DFT results

Within DFT (r2SCAN), Mg5CdS6 (#12) is found to have a ρ_calc of 3.26 g/cc, an energy relative to competing phases of 26 meV atom⁻¹ and a crystal binding energy relative to isolated atoms of 3.79 eV atom⁻¹. DyBr2Cl (C2/m) was studied in optB86b-vdW, where its ρ_calc equals 4.50 g/cc and its energy relative to competing phases equals 27 meV atom⁻¹. Mn7Fe (#229) was studied in DFT (r2SCAN), where its ρ_calc equals 6.67 g/cc, its energy relative to competing phases equals 53 meV atom⁻¹, its crystal binding energy relative to isolated atoms equals 3.36 eV atom⁻¹ and its density of states at the Fermi energy equals 0.94 per eV per atom. HfAu5 (#12) was studied in DFT (r2SCAN), where its ρ_calc equals 17.84 g/cc, its energy relative to competing phases equals 64 meV atom⁻¹, its crystal binding energy relative to isolated atoms equals 4.21 eV atom⁻¹ and its density of states at the Fermi energy equals 0.41 per eV per atom. Within DFT (r2SCAN), NaV4O8 (I4/m) is found to have a ρ_calc of 4.20 g/cc, an energy relative to competing phases of 55 meV atom⁻¹, a crystal binding energy relative to isolated atoms of 5.84 eV atom⁻¹ and a density of states at the Fermi energy of 0.30 per eV per atom. Within DFT (r2SCAN), double perovskite NaLaMgWO6 (#12) is found to have a ρ_calc of 6.46 g/cc, an energy relative to competing phases of -22 meV atom⁻¹ and a crystal binding energy relative to isolated atoms of 6.08 eV atom⁻¹. TaPt2Cu (#59) was studied in DFT (r2SCAN), where its ρ_calc equals 17.80 g/cc, its energy relative to competing phases equals -30 meV atom⁻¹, its crystal binding energy relative to isolated atoms equals 6.45 eV atom⁻¹ and its density of states at the Fermi energy equals 0.36 per eV per atom. La2Ni2I (#194) was studied in r2SCAN+rVV10, where its ρ_calc equals 6.75 g/cc, its energy relative to competing phases equals 9 meV atom⁻¹, its crystal binding energy relative to isolated atoms equals 4.71 eV atom⁻¹ and its density of states at the Fermi energy equals 0.80 per eV per atom. Within DFT (r2SCAN), Sc2Ni6Ge (#12) is found to have a ρ_calc of 7.22 g/cc, an energy relative to competing phases of 43 meV atom⁻¹, a crystal binding energy relative to isolated atoms of 4.85 eV atom⁻¹ and a density of states at the Fermi energy of 0.56 per eV per atom. PdIn26N27 (#216) was studied in hybrid DFT (HSE06), where its ρ_calc equals 6.92 g/cc and its energy relative to competing phases equals 191 meV atom⁻¹. Within DFT (r2SCAN), ordered Hf0.5Zr0.5O2 (#2) is found to have a ρ_calc of 7.93 g/cc, an energy relative to competing phases of 1 meV atom⁻¹ and a crystal binding energy relative to isolated atoms of 7.68 eV atom⁻¹. BaV4O8 (#12) was studied in r2SCAN+U, where its ρ_calc equals 4.11 g/cc and its energy relative to competing phases equals 93 meV atom⁻¹.